DFT results

compound; system; method; remark; result
ZnTe (F-43m) with Na on 1.56% of the Zn sites (2.8×10²⁰ cm⁻³); periodic array of neutral dopants, at the undoped r2SCAN+rVV10 lattice, no spin-orbit coupling; LAK on r2SCAN geometries; the same calculation in HSE06 missed its lab check; "rise of the absorption edge (undoped host with as many holes in rigid bands) 0.192 eV; optical effective mass (undoped host with as many holes in rigid bands) 0.517 m_e; unscreened plasma energy (undoped host with as many holes in rigid bands) 0.861 eV"
cubic ZnS (F-43m) with I/(I+S) = 3.12% (8.0×10²⁰ cm⁻³); periodically repeated neutral dopants, lattice constants fixed at the undoped r2SCAN values, no SOC; LAK on r2SCAN geometries; the same calculation in HSE06 missed its lab check; "rise of the absorption edge (undoped host with as many electrons in rigid bands) 1.041 eV; optical effective mass (undoped host with as many electrons in rigid bands) 0.462 m_e; unscreened plasma energy (undoped host with as many electrons in rigid bands) 1.54 eV"
P-4m2 phase of GaAlAs2 with carbon substituted for 1.56% of its arsenic atoms (3.4×10²⁰ dopants per cm³); periodically doped ordered alloy, neutral impurities, r2SCAN cell parameters from before doping, excluding SOC; LAK on r2SCAN geometries; the same calculation in HSE06 missed its lab check; "rise of the absorption edge (undoped host with as many holes in rigid bands) 0.153 eV; optical effective mass (undoped host with as many holes in rigid bands) 0.483 m_e; unscreened plasma energy (undoped host with as many holes in rigid bands) 0.988 eV"
ZnO (P63mc) with Bi on 1.39% of the Zn sites (5.9×10²⁰ cm⁻³); periodic array of neutral dopants, at the undoped r2SCAN lattice, no spin-orbit coupling; LAK on r2SCAN geometries; the same calculation in HSE06 missed its lab check; "rise of the absorption edge (undoped host with as many electrons in rigid bands) 0.923 eV; optical effective mass (undoped host with as many electrons in rigid bands) 0.398 m_e; unscreened plasma energy (undoped host with as many electrons in rigid bands) 1.43 eV"
chlorine-doped cubic ZnS (space group F-43m), 6.25% S-site substitution, 1.6×10²¹ cm⁻³; periodically repeated neutral dopants, lattice constants fixed at the undoped r2SCAN values, no SOC; r2SCAN meta-GGA; the same calculation in HSE06 missed its lab check; "rise of the absorption edge (undoped host with as many electrons in rigid bands) 1.323 eV; optical effective mass (undoped host with as many electrons in rigid bands) 0.505 m_e; unscreened plasma energy (undoped host with as many electrons in rigid bands) 2.09 eV"
ZnSe (F-43m) with As on 6.25% of the Se sites (1.4×10²¹ cm⁻³); periodic array of neutral dopants, at the undoped r2SCAN lattice, no spin-orbit coupling; TASK on r2SCAN geometries; the same calculation in HSE06 missed its lab check; "rise of the absorption edge (undoped host with as many holes in rigid bands) 0.425 eV; optical effective mass (undoped host with as many holes in rigid bands) 0.716 m_e; unscreened plasma energy (undoped host with as many holes in rigid bands) 1.63 eV"